| formula | symmetry | functional | result |
|---|---|---|---|
| Be5Rh6Ti | Cmmm | r²SCAN | mass density 8.72 g/cm^3; formation energy ΔEcp relative to the most competing phases 2 meV atom⁻¹; atomization energy per atom 5.42 eV/atom; DOS at the Fermi level 0.32 per eV per atom |
| BaSrPt | R-3m | vdW-DF-cx | mass density 5.88 g/cm^3; formation energy ΔEcp relative to the most competing phases 39 meV atom⁻¹; DOS at the Fermi level 0.37 per eV per atom |
| Ta4Ca2C5 | P-3m1 | r²SCAN | mass density 9.53 g/cm^3; formation energy ΔEcp relative to the most competing phases 81 meV atom⁻¹; atomization energy per atom 7.18 eV/atom; DOS at the Fermi level 0.41 per eV per atom |
| Pt4Ir2TiHf | I4/mmm | GGA-PBEsol | mass density 19.21 g/cm^3; formation energy ΔEcp relative to the most competing phases 60 meV atom⁻¹; DOS at the Fermi level 0.62 per eV per atom |